Computed values

a-SiO2 with an OH site density of 4.1 sites/nm², reaction [C2H3O2]* + MoCl5 → Cl* + [C2H3O2]MoCl4 at a full inhibitor layer of acetic acid (bound by AcOH + OH* → C2H3O2* + H2O; 3.4 per nm²), 1.45 nm² cell by r2SCAN+rVV10 (remark: not checked against measurements; from a constrained structure, not a true saddle; one patch of a glass that a learned potential made; the slab has a lower form) => transition-state energy (relative to the separated reactants) 0.59 eV, activation barrier (from the adsorbed state) 1.77 eV